Computed values

* a-SiO2 with a surface OH coverage of 4.1 per nm², reaction O-[C8H11O2Si]* + MoO2Cl2 → O-MoOCl2(O[C8H11O2Si])* at a full inhibitor layer of trimethoxy(phenyl)silane (bound by SiPh(OMe)3 + H* → SiC8H11O2* + CH4O; 2.1 per nm²), in-plane cell area 1.45 nm², pressure of the gas 10 Pa: transition-state theory on ωB97M-V//r2SCAN+rVV10 (remark: not checked against measurements; one patch of a glass that a learned potential made; the product can fall back, so it assumes a further step that takes 1 s; the slab has a lower form; with estimated vibrations) common logarithm of the net per-site reaction rate in s⁻¹ at 250 °C, competition from other reactions ignored -8.7, common logarithm of the net per-site reaction rate in s⁻¹ at 400 °C, competition from other reactions ignored -9.5, common logarithm of the net per-site reaction rate in s⁻¹ at 550 °C, competition from other reactions ignored -10.3
* bare (110) face of tungsten, reaction [C2H3O2]* + Mo(CO)6 → [C2H3O2]Mo(CO)5* + CO at a full inhibitor layer of acetic acid (bound by AcOH → C2H3O2* + ½ H2; 7.4 per nm²), in-plane cell area 1.48 nm², pressure of the gas 10 Pa: transition-state theory on r2SCAN+rVV10 (remark: not checked against measurements; with estimated vibrations) common logarithm of the net per-site reaction rate in s⁻¹ at 150 °C, competition from other reactions ignored -13.9, common logarithm of the net per-site reaction rate in s⁻¹ at 250 °C, competition from other reactions ignored -11.7, common logarithm of the net per-site reaction rate in s⁻¹ at 350 °C, competition from other reactions ignored -10.2
* a-Al2O3 with a surface OH coverage of 7.2 per nm², reaction C6H15OSi* + H* → C6H16OSi at a full inhibitor layer of butyl(dimethylamino)dimethylsilane (bound by SiMe2(nBu)(NMe2) + H* → SiC6H15* + C2H7N; 2.7 per nm²), supercell area of 1.11 nm²: transition-state theory on optB88-vdW//r2SCAN+rVV10 (remark: r2SCAN+rVV10 missed its lab check on layers' densities and losses; one patch of a glass that a learned potential made; the slab has a lower form) common logarithm of the net per-site reaction rate in s⁻¹ at 150 °C, competition from other reactions ignored 1.3, common logarithm of the net per-site reaction rate in s⁻¹ at 250 °C, competition from other reactions ignored 4.8, common logarithm of the net per-site reaction rate in s⁻¹ at 350 °C, competition from other reactions ignored 7.2, common logarithm of the net per-site reaction rate in s⁻¹ at 450 °C, competition from other reactions ignored 8.8
* amorphous Si3N4 with 4.3×10¹⁴ cm⁻² NH2 and 4.3×10¹⁴ cm⁻² NH, reaction N-H* + SiH3Cl → N-SiH2Cl* + H2, in-plane cell area 1.16 nm², pressure of the gas 10 Pa: transition-state theory on HSE06-D3(BJ)//r2SCAN+rVV10 (remark: r2SCAN+rVV10 missed its lab check on sticking probabilities; its edge-sharing tetrahedra may be unusually reactive; one patch of a glass that a learned potential made; other bonds change too; the slab has a lower form; with estimated vibrations) common logarithm of the net per-site reaction rate in s⁻¹ at 150 °C, competition from other reactions ignored -6.5, common logarithm of the net per-site reaction rate in s⁻¹ at 250 °C, competition from other reactions ignored -5.2, common logarithm of the net per-site reaction rate in s⁻¹ at 350 °C, competition from other reactions ignored -4.3, common logarithm of the net per-site reaction rate in s⁻¹ at 450 °C, competition from other reactions ignored -3.7
* bare (0001) face of ruthenium, reaction Ta(NMe2)5 → Ta(NMe2)4* + NMe2* (Ta(NMe2)5 = pentakis(dimethylamido)tantalum) at a full inhibitor layer of (dimethylamino)trimethylsilane (bound by SiMe3(NMe2) → SiC5H14N* + ½ H2; 1.9 per nm²), in-plane cell area 1.57 nm², pressure of the gas 10 Pa: transition-state theory on r2SCAN+rVV10 (remark: not checked against measurements; a product has no bond to the surface, and might desorb; the inhibitors move aside, over an unknown barrier; the product can fall back, so it assumes a further step that takes 1 s; with estimated vibrations) common logarithm of the net per-site reaction rate in s⁻¹ at 150 °C, competition from other reactions ignored -28.8, common logarithm of the net per-site reaction rate in s⁻¹ at 250 °C, competition from other reactions ignored -24.6, common logarithm of the net per-site reaction rate in s⁻¹ at 350 °C, competition from other reactions ignored -22.3
* amorphous HfO2 with 6.7 OH per nm², reaction O-H* + Ti(NMe2)4 → O-Ti(NMe2)3* + HNMe2 (Ti(NMe2)4 = tetrakis(dimethylamido)titanium), 1.19 nm² cell, gas at 10 Pa: transition-state theory on HSE06-D3(BJ)//r2SCAN+rVV10 (remark: r2SCAN+rVV10 missed its lab check on sticking probabilities; includes a rearrangement of the surface; one patch of a glass that a learned potential made; other bonds change too) common logarithm of the net per-site reaction rate in s⁻¹ at 150 °C, competition from other reactions ignored 4.2, common logarithm of the net per-site reaction rate in s⁻¹ at 250 °C, competition from other reactions ignored 4.2, common logarithm of the net per-site reaction rate in s⁻¹ at 350 °C, competition from other reactions ignored 4.1, common logarithm of the net per-site reaction rate in s⁻¹ at 450 °C, competition from other reactions ignored 4.0
* clean TiN(100) surface, reaction Ru(EtCp)(dmpd) → Ru(EtCp)* + dmpd* (Ru(EtCp)(dmpd) = (2,4-dimethylpentadienyl)(ethylcyclopentadienyl)ruthenium) at a full inhibitor layer of aniline (bound by aniline → C6H6N* + ½ H2; 4.5 per nm²), less one molecule per cell,, in-plane cell area 1.78 nm², pressure of the gas 10 Pa: transition-state theory on r2SCAN+rVV10 (remark: not checked against measurements; a structure isn't fully relaxed; from a constrained structure, not a true saddle; its electronic state is in doubt; the final products' energy is unknown; the inhibitors move aside, over an unknown barrier; with estimated vibrations) common logarithm of the net per-site reaction rate in s⁻¹ at 150 °C, competition from other reactions ignored -44.3, common logarithm of the net per-site reaction rate in s⁻¹ at 250 °C, competition from other reactions ignored -36.1, common logarithm of the net per-site reaction rate in s⁻¹ at 350 °C, competition from other reactions ignored -30.6
* bare (110) face of molybdenum, reaction Hf(NMe2)4 → Hf(NMe2)3* + NMe2* (Hf(NMe2)4 = tetrakis(dimethylamido)hafnium) at a full inhibitor layer of butylphosphonic acid (bound by BuPO3H2 → PC4H10O3* + ½ H2; 5.9 per nm²), less one molecule per cell,, in-plane cell area 1.54 nm², pressure of the gas 10 Pa: transition-state theory on r2SCAN+rVV10 (remark: not checked against measurements; a structure isn't fully relaxed; a surface atom is drawn up, over an unknown barrier; from a constrained structure, not a true saddle; the final products' energy is unknown; the inhibitors move aside, over an unknown barrier; the reference layer relaxed to a lower form; with estimated vibrations) common logarithm of the net per-site reaction rate in s⁻¹ at 150 °C, competition from other reactions ignored -108.9, common logarithm of the net per-site reaction rate in s⁻¹ at 250 °C, competition from other reactions ignored -89.3, common logarithm of the net per-site reaction rate in s⁻¹ at 350 °C, competition from other reactions ignored -76.0
* bare (111) face of copper, reaction [C5H9O2]* + HfCp(NMe2)3 → NMe2* + [C5H9O2]Hf(C5H5)(NMe2)2* (HfCp(NMe2)3 = (cyclopentadienyl)tris(dimethylamido)hafnium) at a full inhibitor layer of pivalic acid (bound by tBuCOOH → C5H9O2* + ½ H2; 3.4 per nm²), less one molecule per cell,, in-plane cell area 1.48 nm², pressure of the gas 10 Pa: transition-state theory on optB88-vdW//r2SCAN+rVV10 (remark: not checked against measurements; a lower path may exist; a product has no bond to the surface, and might desorb; with estimated vibrations) common logarithm of the net per-site reaction rate in s⁻¹ at 150 °C, competition from other reactions ignored -7.9, common logarithm of the net per-site reaction rate in s⁻¹ at 250 °C, competition from other reactions ignored -6.6, common logarithm of the net per-site reaction rate in s⁻¹ at 350 °C, competition from other reactions ignored -5.9